[HSE06] m-HfO₂, substitutional zirconium impurity at the hafnium site paired with the oxygen self-interstitial (Zr(Hf)–Oᵢ), charge -1, spin 1/2, about C1 symmetry, nucleus: Hf with 8 O at 2.06 to 2.31 Å, 2.1 Å from the atom with the most spin (remark: this charge is never the stable one; the isotropic part lacks core polarization): hafnium-177 hyperfine interaction tensor eigenvalue closest to zero = -25.8 MHz, ¹⁷⁷Hf HFC principal value Aii (second largest in magnitude) = -26.3 MHz, ¹⁷⁷Hf HFC principal value Aii (greatest in magnitude) = -27.8 MHz